Computed values

| Crystal | Symmetry | System | Method | Computed E_gap [eV] |
|---|---|---|---|---|
| Si2GeO6 | C222, #21 | - | DFT (PBEsol) | 4.6 |
| ordered Ge0.5Si0.5O2 | P21, #4 | +1.5% biaxial strain in the (001) plane | HSE06@PBE | 5.9 |